Computed values

Task: estimate the PBEsol result for Al3GaSb2As2 (space group Pm) (-1% uniaxial strain parallel to [010]).
Answer: strain energy 0.760 meV/atom and uniaxial tensile stress (negative in compression) -0.920 GPa

Q: What does PBE give for HfTiO4 (space group C2/m) (-1.5% uniaxial strain along [010])?
A: The strain energy is 1.978 meV/atom and the uniaxial tensile stress (negative in compression) is -3.349 GPa.

Task: estimate the PBE result for AgCuO (silver copper oxide) (space group Cmme) (uniaxial strain ∥ [001]: +2%, transverse dimensions constant).
Answer: strain energy 1.326 meV/atom and uniaxial tensile stress (negative in compression) 1.252 GPa

Task: estimate the PBE result for Bi2O2Se (space group I4/mmm) (uniaxial strain ∥ [001]: +1.5%, transverse dimensions constant).
Answer: strain energy 1.199 meV/atom and uniaxial tensile stress (negative in compression) 1.680 GPa

Q: What does PBEsol give for hexagonal GaInO3 ((0001) biaxial strain, ε = -1%)?
A: The strain energy is 2.343 meV/atom and the average in-plane stress (σxx + σyy)/2 (tensile > 0) is -3.221 GPa.

Q: What does rigid-ion Morse (force field) give for BaCaTiO4 (barium calcium titanium oxide) (space group I4mm) (+1.6% biaxial strain parallel to (100), zero out-of-plane strain)?
A: The strain energy is 4.763 meV/atom and the average in-plane stress (σxx + σyy)/2 (tensile > 0) is 3.085 GPa.

Task: estimate the r²SCAN result for a 2D form of ordered In0.5Ga0.5S (strained -0.5% along both in-plane axes).
Answer: strain energy 0.680 meV/atom and average in-plane stress (tensile positive) -0.507 N/m

Q: What does MACE-MPA-0 (machine-learned potential) give for Pb2TiSnO6 (space group Pmm2) (+1% uniaxial strain along [100], other dimensions held)?
A: The strain energy is 0.887 meV/atom and the uniaxial tensile stress (negative in compression) is 2.035 GPa.

Task: estimate the PET-OMat-S (machine-learned potential) result for cubic Laves phase Ir2Sr (uniaxial strain ∥ [111]: -3.6%, transverse dimensions constant).
Answer: strain energy 17.40 meV/atom and uniaxial tensile stress (negative in compression) -8.334 GPa

Q: What does PBEsol give for YTaO4 (space group P21) (+2% biaxial strain in the (001) plane) (remark: doubtful)?
A: The strain energy is 9.880 meV/atom.

Q: What does PET-OMAD-S (machine-learned potential) give for Sc2InAlN4 (scandium indium aluminum nitride) (space group P2/m) ((010) biaxial strain, ε = -3%)?
A: The strain energy is 28.12 meV/atom and the average in-plane stress (σxx + σyy)/2 (tensile > 0) is -14.53 GPa.

Task: estimate the CHGNet 0.3.0 (machine-learned potential) result for LaNiBN (space group P4/nmm) (+0.8% biaxial strain in the (110) plane).
Answer: strain energy 1.019 meV/atom and average in-plane stress (σxx + σyy)/2 (tensile > 0) 1.454 GPa